First-principles data

Crystal, Space group, System, Method, Remark, Result, measured
BaSrCoN2, C2/m, -, r2SCAN, without scattering by spins, "κ_lat along the a axis at room temperature from the phonon Boltzmann equation in r2SCAN 2.96 W m⁻¹ K⁻¹; lattice contribution to the thermal conductivity along b at room temperature (Boltzmann transport, r2SCAN meta-GGA) 4.00 W m⁻¹ K⁻¹; κL along c at room temperature (r2SCAN-BTE) 3.26 W m⁻¹ K⁻¹; average LTC at room temperature excluding isotope scattering, from r2SCAN Boltzmann transport calculations 3.83 W m⁻¹ K⁻¹; highest principal lattice thermal conductivity (LTC) at room temperature from an r2SCAN phonon BTE calculation 4.72 W m⁻¹ K⁻¹", -
MgHg2Te3, Cc, -, r2SCAN, -, heat of formation -0.5 eV atom⁻¹, -
Hf4AlP, P4/mcc, (101) surface plane, r2SCAN, -, surface energy γ 2.0 J/m2, -
Sr2CaLa2Zr3O12, P1, (110) surface plane, r2SCAN, -, surface energy γ 1.2 J/m2, -
ScV2Al4, I4/mmm, -, r2SCAN, -, modulus of elasticity in shear 89 GPa; Young's modulus 209 GPa, -
TmFeH4, Cmcm, -, r2SCAN, -, K0 121 GPa, -
potassium lutetium double phosphate (K3Lu(PO4)2), P-3, -, r2SCAN0, -, heat of formation -2.9 eV atom⁻¹, -
BeSe, P63/mmc, -, "HSE06 with spin-orbit coupling where it matters, averaged at 300 K, over all directions", -, avg. mh* at the HSE06 level 0.43 mₑ, -
Rb2W(O2)4, R-3c, -, "r2SCANh, of the electrons alone, at long wavelengths", -, double refraction 0.010; refractive index n 1.585, -
ScInTe3, Cmc21, -, "a calculation of effective masses (r2SCAN on HSE06+D3's structure, without spin-orbit coupling)", -, m*e along the lightest axis 0.21 mₑ; electron DOS mass 2.27 mₑ; splitting between the lowest and next conduction bands at the conduction band minimum 0.00 eV; minimum energy separation to the next conduction band for states near the CBM 0.00 eV; energy of the lowest opposite-spin conduction state above the conduction band minimum 0.00 eV; average hole effective mass 0.46 mₑ, -
Cr2Ta2O11, R-3m, "(0001) surface plane, spin-paired calculation", r2SCAN, -, valence band maximum below the vacuum level 8.7 eV, -
brookite titania, -, -, r2SCAN, -, heat of formation -3.3 eV atom⁻¹, "formation enthalpy = -941.8 kJ/mol (brookite, 298 K)"
BaSe2S, P-421m, -, r2SCAN, -, crystal density 4.82 g cm⁻³; formation energy ΔEcp relative to the most competing phases 47 meV atom⁻¹; E_coh per atom 3.72 eV atom⁻¹, -
Cu2MgIn2S5, C2221, -, "at 0 K, r2SCAN", -, max. clamped EO coefficient rij 1.63 pm/V; n³r^S in the optimum orientation 32.3 pm/V; largest clamped electro-optic figure of merit n³r/ε with ε along the field 3.28 pm/V, -
PbCu2FeTe4, I-42m, -, Boltzmann equation in r2SCAN, -, mean relative phonon linewidth at room temperature (r2SCAN) 1.7 %, -
Ca2LaRuO6, Pc, -, HSE06, -, calculated direct band gap 2.89 eV; calculated band gap including spin-orbit coupling 2.83 eV, -